With r2SCAN, we obtain for Ir2HfAl in P4/mmm a density of states at the Fermi level with spin-orbit coupling of 0.24 per eV per atom and an atomization energy per atom with SOC of 6.60 eV per atom. Calculations on LiTlZrCl6 in P-31c with r2SCAN+rVV10 yield a conduction-band effective mass of 2.00 m0. Calculations on C10H15NO3 in P21 with r2SCAN+rVV10 yield a computed E_g^dir of 4.95 eV. With r2SCAN shifted to the HSE06 gap, we obtain for Na2BeCl4 in Pnma a long-wavelength refractive index of 1.59, an optical dielectric constant of 2.52, an optical constant n at 589 nm of 1.60, a long-wavelength Δn of 0.005, a birefringence Δn at 589 nm of 0.005 and an Abbe number of 53. Calculations on 2H delafossite copper gallium oxide with r2SCAN yield an O 2p PDOS per atom integrated over occupied states of 5.0 and a VBM-referenced center of mass of the occupied O 2p partial DOS of -4.89 eV. Calculations on TlBa2BiS5 in Cmc21 with r2SCAN+rVV10 yield a Tl 6s PDOS per atom integrated over occupied states of 1.2, a VBM-referenced center of mass of the occupied Tl 6s partial DOS of -6.54 eV, a Tl 6p PDOS per atom integrated over occupied states of 1.5, a Ba 5p PDOS per atom integrated over occupied states of 6.0, a VBM-referenced center of mass of the occupied Ba 5p partial DOS of -12.01 eV and a Bi 6s PDOS per atom integrated over occupied states of 1.9. With r2SCAN, we obtain for Ca3Rh4Al12 in P63/mmc an unscreened Drude plasma frequency ħω_p of 2.22 eV, a lowest of the three principal unscreened plasma energies of 1.74 eV, a ħω of the lowest plasmon of 16.13 eV, a solar absorptivity of the opaque material of 48 %, a daylight transmission at 10 nm thickness of 24 % and a hyperbolic bandwidth of 0.00 eV. With r2SCAN+rVV10, we obtain for KAgPuSe3 in Cmcm a net magnetization of 0.00 μB/atom. Calculations on Na2Y2B2TeO10 in P21/c with HSE06 yield a computed band-gap energy of 5.03 eV. With r2SCAN, we obtain for BaZnGaGe2 in I-4m2 a Zn quadrupolar coupling constant C_Q (absolute value) of 1.04 MHz, a Zn NQR frequency ν_NQR (highest line) of 0.311 MHz, a V_zz(Ga) of -5.23 ×10²¹ V/m², an EFG asymmetry parameter η at the Ga site of 0.00, a Ga quadrupolar coupling constant C_Q (absolute value) of 21.6 MHz and a Ga NQR frequency ν_NQR (highest line) of 10.8 MHz. With r2SCAN, we obtain for HfTa3C2As2 in P3m1 a bulk modulus B of 220 GPa. With r2SCAN, we obtain for Ba2Pd3Au in R-3m a ρλ along the worst axis of 20.1 ×10⁻¹⁶ Ω m². With r2SCAN+rVV10, we obtain for the 119Sn Mössbauer parameters of tin(II) bromide in P63/m an isomeric shift of Sn referred to CaSnO3 or SnO2 of 3.99 mm/s, a quadrupolar splitting for Sn of 0.52 mm/s, a V_zz(Sn) of -5.59 ×10²¹ V/m² and an EFG asymmetry parameter η at the Sn site of 0.87. Calculations on SrYAgCl6 in P-31c with r2SCAN+rVV10 yield an electron mass m* in the basal (ab) plane of 2.5 m0 and an electron m* (∥ c) of 6.4 m0. Calculations on CaPtCu in Imma with r2SCAN yield an imaginary dielectric function ε_2 (interband only) at 0.5 eV of 23, an imaginary dielectric function ε_2 (interband only) at 0.75 eV of 41, an imaginary dielectric function ε_2 (interband only) at 1 eV of 51, an imaginary dielectric function ε_2 (interband only) at 1.25 eV of 38, an imaginary dielectric function ε_2 (interband only) at 1.5 eV of 26 and an imaginary dielectric function ε_2 (interband only) at 2 eV of 16. With r2SCAN, we obtain for Fr3RhF6 in Fm-3m a distance between the nearest rhodium and fluorine atoms of 1.99 Å and a distance between the nearest francium and fluorine atoms of 2.84 Å.